Computed values

r2SCAN run on barylite-2O BaBe₂Si₂O₇ finished: rms displacement of Ba along the a axis at 298 K = 0.089 Å, rms vibrational amplitude of Ba in the b direction at 298 K = 0.105 Å, rms vibrational amplitude of barium in the c direction at 298 K = 0.087 Å, rms displacement of Be along the a axis at 298 K = 0.074 Å, rms vibrational amplitude of Be in the b direction at 298 K = 0.074 Å, rms vibrational amplitude of beryllium in the c direction at 298 K = 0.072 Å
r2SCAN run on lithium orthotantalate [P2/c, monoclinic] finished: rms displacement of Li along the a axis at 298 K = 0.122 Å, rms vibrational amplitude of Li in the b direction at 298 K = 0.121 Å, rms vibrational amplitude of lithium in the c direction at 298 K = 0.120 Å, rms displacement of Ta along the a axis at 298 K = 0.062 Å, rms vibrational amplitude of Ta in the b direction at 298 K = 0.063 Å, rms vibrational amplitude of tantalum in the c direction at 298 K = 0.063 Å
r2SCAN+U run on NiCoGeO₄ [Imma, orthorhombic] finished: rms displacement of Ni along the a axis at 298 K = 0.065 Å, rms vibrational amplitude of Ni in the b direction at 298 K = 0.062 Å, rms vibrational amplitude of nickel in the c direction at 298 K = 0.064 Å, rms displacement of Co along the a axis at 298 K = 0.063 Å, rms vibrational amplitude of Co in the b direction at 298 K = 0.068 Å, rms vibrational amplitude of cobalt in the c direction at 298 K = 0.066 Å
r2SCAN run on Cu₂MgIn₂S₅ [Cm, monoclinic] finished: rms displacement of Cu along the a axis at 298 K = 0.135 Å, rms vibrational amplitude of Cu in the b direction at 298 K = 0.131 Å, rms vibrational amplitude of copper in the c direction at 298 K = 0.142 Å, rms displacement of Mg along the a axis at 298 K = 0.115 Å, rms vibrational amplitude of Mg in the b direction at 298 K = 0.115 Å, rms vibrational amplitude of magnesium in the c direction at 298 K = 0.116 Å
r2SCAN run on Cs2TiOF4 [Cmcm] finished: rms displacement of O along the a axis at 298 K = 0.161 Å, rms vibrational amplitude of O in the b direction at 298 K = 0.132 Å, rms vibrational amplitude of oxygen in the c direction at 298 K = 0.249 Å, rms displacement of F along the a axis at 298 K = 0.188 Å, rms vibrational amplitude of F in the b direction at 298 K = 0.228 Å, rms vibrational amplitude of fluorine in the c direction at 298 K = 0.185 Å
r2SCAN run on SrZr(BO₃)₂ [R-3, rhombohedral] finished: rms vibrational amplitude of oxygen in the c direction at 298 K = 0.112 Å, u_rms of O perpendicular to c at 298 K = 0.090 Å
r2SCAN run on MgIn₂TiO₆ [R3, rhombohedral] finished: rms vibrational amplitude of oxygen in the c direction at 298 K = 0.078 Å, u_rms of O perpendicular to c at 298 K = 0.072 Å
r2SCAN run on AgZn2GaO4 [I-42m] finished: rms vibrational amplitude of oxygen in the c direction at 298 K = 0.101 Å, u_rms of O perpendicular to c at 298 K = 0.093 Å
r2SCAN+rVV10 run on BaLaAgTe₂S [Cmcm, orthorhombic] finished: rms displacement of Ag along the a axis at 298 K = 0.141 Å, rms vibrational amplitude of Ag in the b direction at 298 K = 0.127 Å, rms vibrational amplitude of silver in the c direction at 298 K = 0.114 Å, rms displacement of Ba along the a axis at 298 K = 0.102 Å, rms vibrational amplitude of Ba in the b direction at 298 K = 0.108 Å, rms vibrational amplitude of barium in the c direction at 298 K = 0.111 Å
r2SCAN+U run on Ba3Mn2IrO9 [R-3m] finished: rms vibrational amplitude of oxygen in the c direction at 298 K = 0.088 Å, u_rms of O perpendicular to c at 298 K = 0.085 Å
r2SCAN+rVV10 run on orthorhombic inverse perovskite Sr₃SiO finished: rms displacement of O along the a axis at 298 K = 0.090 Å, rms vibrational amplitude of O in the b direction at 298 K = 0.090 Å, rms vibrational amplitude of oxygen in the c direction at 298 K = 0.091 Å
r2SCAN run on barium metasilicate [P2₁2₁2₁, orthorhombic] finished: rms displacement of Ba along the a axis at 298 K = 0.091 Å, rms vibrational amplitude of Ba in the b direction at 298 K = 0.102 Å, rms vibrational amplitude of barium in the c direction at 298 K = 0.111 Å, rms displacement of Si along the a axis at 298 K = 0.075 Å, rms vibrational amplitude of Si in the b direction at 298 K = 0.085 Å, rms vibrational amplitude of silicon in the c direction at 298 K = 0.086 Å
r2SCAN run on potassium hexafluorozirconate [C2/c, monoclinic] finished: rms displacement of K along the a axis at 298 K = 0.128 Å, rms vibrational amplitude of K in the b direction at 298 K = 0.127 Å, rms vibrational amplitude of potassium in the c direction at 298 K = 0.126 Å, rms displacement of Zr along the a axis at 298 K = 0.082 Å, rms vibrational amplitude of Zr in the b direction at 298 K = 0.094 Å, rms vibrational amplitude of zirconium in the c direction at 298 K = 0.079 Å
r2SCAN run on Ba₂Pd(PO₄)₂ [C2/m, monoclinic] finished: rms displacement of P along the a axis at 298 K = 0.078 Å, rms vibrational amplitude of P in the b direction at 298 K = 0.082 Å, rms vibrational amplitude of phosphorus in the c direction at 298 K = 0.086 Å, rms displacement of O along the a axis at 298 K = 0.097 Å, rms vibrational amplitude of O in the b direction at 298 K = 0.109 Å, rms vibrational amplitude of oxygen in the c direction at 298 K = 0.111 Å
r2SCAN+U run on Mn3O2F4 [P42/mnm] finished: rms vibrational amplitude of manganese in the c direction at 298 K = 0.065 Å, u_rms of Mn perpendicular to c at 298 K = 0.084 Å, rms vibrational amplitude of oxygen in the c direction at 298 K = 0.075 Å, u_rms of O perpendicular to c at 298 K = 0.103 Å, rms vibrational amplitude of fluorine in the c direction at 298 K = 0.087 Å, u_rms of F perpendicular to c at 298 K = 0.109 Å
r2SCAN+U run on Mn₂ZrSnO₆ [R3, rhombohedral] finished: rms vibrational amplitude of manganese in the c direction at 298 K = 0.090 Å, u_rms of Mn perpendicular to c at 298 K = 0.075 Å, rms vibrational amplitude of zirconium in the c direction at 298 K = 0.061 Å, u_rms of Zr perpendicular to c at 298 K = 0.060 Å, rms vibrational amplitude of tin in the c direction at 298 K = 0.058 Å, u_rms of Sn perpendicular to c at 298 K = 0.055 Å